[r²SCAN+rVV10] (101) surface of α-cristobalite SiO2 with 4.9 Q³ silanols/nm², band of the symmetric C-H stretch of CH3 bonded to Si (3 modes per cell) at the reacting site after the step Hf-O-H* + SiMe3(NMe2) → Hf-O-SiMe3* + HNMe2 (earlier: HfCl4 binds at O-H and loses Cl as HCl, then H2O replaces the grafted group's Cl with OH, releasing HCl (three times)), 1.6 nm² supercell (remark: such values missed their lab check in r2SCAN+rVV10; the product may have lower forms): harmonic wavenumber of the band's lowest mode = 3000 cm-1, harmonic wavenumber of the band's highest mode = 3016 cm-1
[r²SCAN+rVV10] hydroxylated monoclinic HfO2(-111), with 2.3 terminal OH and 2.3 bridging OH per nm², band of the rock of CH3 bonded to C (mixed with the twist of CH2 bonded to Al and C; the higher in wavenumber of 2 such; one mode per cell) at the reacting site after the step O-H* + AlEt3 → O-AlEt2* + C2H6, 1.3 nm² cell (remark: the product may have lower forms): share of the named motion in the band = 39 %
[r²SCAN+rVV10] hydroxylated (0001) surface of α-Al2O3 at a bridging OH coverage of 15.3 nm⁻², band of the O-H stretch of hydrogen-bonded OH bonded to two Al and Ru (the higher in wavenumber of 2 such; one mode per cell) at the reacting site after the step O-H* + RuCp2 → O-Ru(C5H5)* + CpH, 1.4 nm² supercell (remark: the product may have lower forms): mean length of the stretching bonds = 0.968 Å, Cartesian force constant between the bond's two atoms (along the bond) = 45.3 eV/Å², hydrogen-bond length from H to O = 1.95 Å
[r²SCAN-D4//ωB97X-D3(BJ)] reactant complex of the gas-phase abstraction Pt(CH3)2(cod) + O → Pt(cyclo[CH2CH2CHCHCH2CHCHCH])(CH3)2 + OH, triplet; cod: 1,5-cyclooctadiene (remark: not checked against measurements): enthalpy at 298 K relative to the separated reactants = -108.6 kJ/mol